First-principles data

crystal & system & method & remark & electronic adsorption energy ΔE_ads, exothermic negative [eV] \\
\hline
W(CO)6(ads) on a-HfO2, OH site density 6.7 /nm² & undissociated, 0.84 molecules/nm² & rev-vdW-DF2//r²SCAN+rVV10 & not checked against measurements; one small patch, and a learned potential made the glass & -0.57 \\